DFT results

With Boltzmann equation in PET-MAD, on a structure that the potential relaxed and DFT didn't, we obtain for HgAl2SnAs4 (space group I-4) (temperature: 300, grain: 50) a mean LTC in 50 nm grains at room temperature from Boltzmann transport calculations using a machine-learned force field of 2.13 W/m-K. Calculations on monoclinic Cu₂Ta₄O₁₁ (space group C2/c) (temperature: 300) with Boltzmann equation in PET-OMat, on a structure that the potential relaxed and DFT didn't yield an orientationally averaged κ_ph at room temperature from the BTE with MLIP force constants of 2.56 W/m-K, a κ_L along the highest-κ_L direction (BTE, MLIP, 300 K) of 3.62 W/m-K, a phonon thermal conductivity κ_ph in the direction where it is lowest, from the Boltzmann equation with an ML potential at room temperature of 1.98 W/m-K, a ratio of maximum to minimum directional lattice thermal conductivity at room temperature from the Boltzmann transport equation with a machine learning interatomic potential of 1.83, a mean phonon thermal conductivity κ_ph at room temperature for isotopically pure material (Boltzmann transport, machine-learned force field) of 2.57 W/m-K and an avg. phonon linewidth/frequency (300 K, BTE, ML potential) of 3.03 %. Calculations on the (20-21) surface of GeSi7C8 (space group P63mc) with r2SCAN (remark: may be polar) yield a surface energy σ of 3.27 J m⁻². With HSE06, we obtain for triclinic KSb₂Se₄ (space group P1̄) a calculated direct band gap of 2.01 eV. Calculations on orthorhombic Sr₂Ru₂O₇ (space group Cmc2₁) with HSE06, on the structure from r2SCAN, of the electrons alone, at long wavelengths yield an index of refraction of 2.607 and a birefringence magnitude of 0.269. Calculations on rhombohedral LaAcSb₂ (space group R3̄m) with r2SCAN yield a calculated E_gap of 0.00 eV. With r2SCAN+rVV10, we obtain for rhombohedral SrSnN₂ (space group R3̄m) a shear elastic modulus of 83 GPa and a Young's modulus of 209 GPa. With PBEsol, with HSE06's band energies, we obtain for tetragonal ZnIn₂SnP₄ (space group I4̄2m) a μ(m*_DOS/m_0)^(3/2) for electrons of 140 cm²/Vs and a μ_e ∥ c in a uniaxial crystal of 4300 cm²/Vs. With Boltzmann equation in r2SCAN, we obtain for monoclinic Hf₃SnO₈ (space group P2) a fraction of the phonon thermal conductivity carried by interband tunneling at room temperature (r2SCAN BTE) of 2.68 %, a ratio of κ_L in the most conductive direction to that in the least conductive at room temperature (Boltzmann transport, r²SCAN) of 1.55, a smallest principal value of the lattice thermal conductivity tensor at room temperature calculated with the r²SCAN functional of 8.50 W/m-K, a mean relative phonon linewidth at room temperature (BTE, r2SCAN) of 1.28 % and an average lattice thermal conductivity at room temperature from the Boltzmann transport equation with r2SCAN of 11.41 W/m-K. In the lab, Y2S3 (P21/m) shows a formation enthalpy of -1180 kJ/mol (298 K). With r2SCAN, we obtain for tetragonal Y₂S₃ (space group P4̄m2) a ΔH_f of -2.36 eV/atom. With perturbation theory (r2SCAN), we obtain for Ag2SiTe3 (space group Cc) (temperature: 600, bands: hse06, carriers: holes, doping: 19) an ε_∞ (AMSET input) of 10.9. With r2SCAN, we obtain for the (10-3) surface of BiPt5Se3 (space group Pc) a surface energy σ of 0.71 J m⁻². Calculations on GaGeSe (space group R-3m) with r2SCAN+D4 yield a crystal density of 5.07 g/cm^3. Calculations on rhombohedral K₄Sn₃Nb₈O₂₄ (space group R3m) (start: r²SCAN) with G0W0@r2SCAN yield a Z(E_F) from r2SCAN-based G0W0 of 0.62, a reduction in band dispersion at E_F by G₀W₀ corrections to r²SCAN of 2 % and a width of the occupied bands in r²SCAN-based single-shot GW of 0.44 eV. With HSE06, we obtain for monoclinic Ge₇Se (space group C2/m) a calculated E_gap of 0.70 eV. With r2SCAN, we obtain for YAgZnTe3 (space group R3m) a calculated direct band gap of 1.49 eV.